Computed values

Compound	Case	Method	Remark	Result
CH₃CH₂OH(ad) → CH₃CH₂O(ad) + H(ad) on EtCp/Ir(111) (EtCp precoverage 1.9 × 10¹⁴ cm⁻²)	surface cell area 1.61 nm²	RPBE//rev-vdW-DF2	any barrier to entering the layer is left out	ETS relative to the gas-phase reactant 1.02 eV
the reaction SiH3CH3* → CH3* + SiH3* on Si-terminated tetragonal WSi2(112) precovered with 6.4 Br per nm²	1.24 nm² cell	optB88-vdW//rev-vdW-DF2	the same calculation in rev-vdW-DF2 missed its lab check on clean surfaces' barriers; the layer has a lower arrangement that the search missed; the surface itself rearranges; the layer rearranges into a higher form than its reference, and a lower one may exist; only an estimate, as no saddle converged	ETS relative to the gas-phase reactant 1.97 eV; transition-state energy relative to that on the clean surface, both referenced to the gas phase 1.02 eV
the reaction CH3CH(CH3)OH* → CH3CH(CH2)OH* + H* on Rh(111) precovered with 1.9 (EtCp) per nm²	1.57 nm² cell	optB88-vdW//rev-vdW-DF2	the same calculation in rev-vdW-DF2 missed its lab check on clean surfaces' barriers; any barrier to entering the layer is left out	ETS relative to the gas-phase reactant 0.07 eV
the reaction CH3CH(CH3)OH* → CH3CH(CH2)OH* + H* on Ru(0001) precovered with 4.9 C2H5 per nm²	1.02 nm² cell	rev-vdW-DF2	this method missed its lab check on clean surfaces' barriers; the layer has a lower arrangement that the search missed; the search may have missed a lower arrangement of the layer; any barrier to entering the layer is left out	ETS relative to the gas-phase reactant 0.30 eV
reaction MoH2Cp2* → MoH2(Cp)* + (Cp)* on Mo(321) precovered with 1.8 (Cp) per nm²	surface cell area 1.67 nm²	RPBE//rev-vdW-DF2	the barrier may be far too high, as the path may not begin at the reactant's lowest pose; any barrier to entering the layer is left out	ETS relative to the gas-phase reactant 0.09 eV
reaction SiH₃CH₃* → CH₃* + SiH₃* on Si-terminated tetragonal MoSi₂(112) precovered with 9.7 CO per nm²	surface cell area 1.24 nm²	rev-vdW-DF2	this method missed its lab check on clean surfaces' barriers; the layer has a lower arrangement that the search missed; the barrier may be too high, as the path starts above the reactants' lowest state; the surface itself rearranges; counts from the reactant's rearranged layer; the top may be too high, as its layer is in a higher form than the reactant's; may include a further rebuilding of the surface; only an estimate, as no saddle converged	ETS relative to the gas-phase reactant 2.17 eV
reaction Cu(hfac)(cod)* → Cu(cyclo[CH2CH2CHCHCH2CHCHCH])(hfac)* + H* on Al-terminated θ-CuAl2(001) precovered with 21.9 Cu per nm²	1.83 nm² cell, cod: 1,5-cyclooctadiene, hfac: hexafluoroacetylacetonate	RPBE//rev-vdW-DF2	the barrier may be far too high, as the path may not begin at the reactant's lowest pose; counts from the reactant's rearranged layer; the top may be too high, as its layer is in a higher form than the reactant's; the layer is metastable	ETS relative to the gas-phase reactant 1.20 eV
surface Co(CO)₄ splitting into Co(CO)₃ and CO, all adsorbed, on Co/Si-terminated CoSi(100) precovered with 2.6 N(CH₃)₂ per nm²	surface cell area 1.17 nm²	rev-vdW-DF2	this method missed its lab check on clean surfaces' barriers; the barrier may be too high, as the path starts above the reactants' lowest state; the saddle is mainly another motion than the bond's breaking	ETS relative to the gas-phase reactant -2.29 eV